| Formula | System | Functional | Remark | Result |
|---|---|---|---|---|
| amorphous HfO2 with 6.7 OH/nm² | tetrakis(dimethylamido)hafnium adsorbed on a full inhibitor layer of 1-octanethiol (bound by OctSH + OH* → C8H17S* + H2O; 4.2 per nm²), less one molecule per cell,, 1.19 nm² cell | ωB97M-V//r2SCAN+rVV10 | not checked against measurements; one patch of a glass that a learned potential made | molecular E_ads, negative for exothermic adsorption -0.81 eV |
| clean TiN(100) | reaction HfCl4 → HfCl3* + Cl* at a full inhibitor layer of acetylacetone (enol) (bound by Hacac → C5H7O2* + ½ H2; 3.4 per nm²), 1.78 nm² cell | optB88-vdW//r2SCAN+rVV10 | not checked against measurements; from a constrained structure, not a true saddle; the top may be a constrained point on the way into the layer | E_TS relative to the separated reactants 0.39 eV; ΔE_TS = E_TS(with inhibitor) − E_TS(without inhibitor), best site on each surface 2.23 eV |
| bare W(110) | reaction Al(iBu)3 → Al(iBu)2* + iBu* (Al(iBu)3 = triisobutylaluminium) at a full inhibitor layer of butanethiol (bound by BuSH → C4H9S* + ½ H2; 6.1 per nm²), less one molecule per cell,, 1.48 nm² cell, gas at 10 Pa | transition-state theory on r2SCAN+rVV10 | not checked against measurements; from a constrained structure, not a true saddle; the inhibitors move aside, over an unknown barrier; the reference layer relaxed to a lower form; with estimated vibrations | log10 A (s⁻¹), reaction from the adsorbed state, 250 °C 11.8; log10 of the first-order rate constant for reaction of the adsorbed species, in s⁻¹, at 250 °C -46.6 |
| clean ruthenium (0001) surface | reaction Hf(MeCp)2Me2 → HfC7H10* + C6H7* + CH3* (in which further bonds part too; Hf(MeCp)2Me2 = dimethylbis(methylcyclopentadienyl)hafnium), 1.57 nm² cell, gas at 10 Pa | transition-state theory on rev-vdW-DF2//r2SCAN+rVV10 | this method missed its lab check on sticking probabilities; a higher saddle may lie on the way; a lower path may exist; other bonds change too; the adsorbed molecule has a nearly broken bond; the saddle may be that of another motion | Arrhenius activation energy of the surface reaction starting from the adsorbed state at 250 °C 0.08 eV; log10 of the first-order rate constant for reaction of the adsorbed species, in s⁻¹, at 250 °C 12.3 |
| bare Cu(111) | reaction [C4H9S]* + HfCp2Me2 → Me* + [C4H9S]Hf(C5H5)2Me (HfCp2Me2 = bis(cyclopentadienyl)dimethylhafnium) at a full inhibitor layer of butanethiol (bound by BuSH → C4H9S* + ½ H2; 6.1 per nm²), less one molecule per cell,, 1.48 nm² cell | optB88-vdW//r2SCAN+rVV10 | not checked against measurements; a structure isn't fully relaxed; from a constrained structure, not a true saddle | E_TS relative to the separated reactants 3.17 eV; E_a from the adsorbed state 3.97 eV |
| amorphous Al2O3 with 7.2 OH/nm² | MoO2Cl2 adsorbed on a full inhibitor layer of (dimethylamino)dimethyl(octyl)silane (bound by SiMe2(nOct)(NMe2) + H* → SiC10H23* + C2H7N; 2.7 per nm²), 1.11 nm² cell | optB88-vdW//r2SCAN+rVV10 | not checked against measurements; one patch of a glass that a learned potential made; the slab has a lower form | molecular E_ads, negative for exothermic adsorption -0.82 eV |
| amorphous SiO2 with 4.1 OH/nm² | reaction Ru(tmm)(CO)3 → Ru(tmm)(CO)2* + CO (Ru(tmm)(CO)3 = tricarbonyl(trimethylenemethane)ruthenium) at a full inhibitor layer of (dimethylamino)dimethyl(octyl)silane (bound by SiMe2(nOct)(NMe2) + H* → SiC10H23* + C2H7N; 2.8 per nm²), 1.45 nm² cell, gas at 10 Pa | transition-state theory on rev-vdW-DF2//r2SCAN+rVV10 | not checked against measurements; from a constrained structure, not a true saddle; one patch of a glass that a learned potential made; the final products' energy is unknown; the slab has a lower form; with estimated vibrations | log10(net TOF / s⁻¹) at 150 °C, without competing reactions -46.8; log10(net TOF / s⁻¹) at 250 °C, without competing reactions -38.2; log10(net TOF / s⁻¹) at 350 °C, without competing reactions -32.3 |
| bare Mo(110) | reaction Mo(PhEt)2 → Mo(PhEt)* + PhEt* (Mo(PhEt)2 = bis(ethylbenzene)molybdenum) at a full inhibitor layer of acetylacetone (enol) (bound by Hacac → C5H7O2* + ½ H2; 3.3 per nm²), less one molecule per cell,, 1.54 nm² cell, gas at 10 Pa | transition-state theory on optB88-vdW//r2SCAN+rVV10 | not checked against measurements; from a constrained structure, not a true saddle; the top may be a constrained point on the way into the layer; with estimated vibrations | log10 of the first-order rate constant for reaction of the adsorbed species, in s⁻¹, at 250 °C -14.8 |
| Si(100)-2×1:H, with a single H on every dimer atom | reaction Si-H* + Mo(NtBu)2(NMe2)2 → Si-Mo(NtBu)2(NMe2)* + HNMe2 (Mo(NtBu)2(NMe2)2 = bis(tert-butylimido)bis(dimethylamido)molybdenum), 2.36 nm² cell, gas at 10 Pa | transition-state theory on optB88-vdW//r2SCAN+rVV10 | r2SCAN+rVV10 missed its lab check on sticking probabilities; a higher saddle may lie on the way | log10(net TOF / s⁻¹) at 150 °C, without competing reactions 0.3; log10(net TOF / s⁻¹) at 250 °C, without competing reactions -0.2; log10(net TOF / s⁻¹) at 350 °C, without competing reactions -0.6; log10(net TOF / s⁻¹) at 450 °C, without competing reactions -0.8 |
| wurtzite CoO(0001) with 5.7 bridging OH per nm² (a model of native cobalt oxide) | reaction MoCl5 → MoCl4* + Cl* at a full inhibitor layer of 3-hexyne (bound by hexyne + H* → C6H11*; 2.8 per nm²), 1.40 nm² cell | rev-vdW-DF2//r2SCAN+rVV10 | not checked against measurements; from a constrained structure, not a true saddle; its electronic state is in doubt; this method nearly closes the oxide's gap | E_TS relative to the separated reactants 0.52 eV; ΔE_TS = E_TS(with inhibitor) − E_TS(without inhibitor), best site on each surface 4.24 eV |
| OH-terminated a-MoO3 (4.1 OH/nm²) as a model for molybdenum native oxide | reaction O-H* + Ru(cymene)(chd) → O-Ru(chd)(cymene·H)* (Ru(cymene)(chd) = (1,3-cyclohexadiene)(p-cymene)ruthenium), 1.46 nm² cell, gas at 10 Pa | transition-state theory on HSE06-D3(BJ)//r2SCAN+rVV10 | r2SCAN+rVV10 missed its lab check on sticking probabilities; a lower path may exist; a spin crossing wasn't calculated; a structure isn't fully relaxed; its electronic state is in doubt; one patch of a glass that a learned potential made; with estimated vibrations | log10 of the first-order rate constant for reaction of the adsorbed species, in s⁻¹, at 250 °C -4.6 |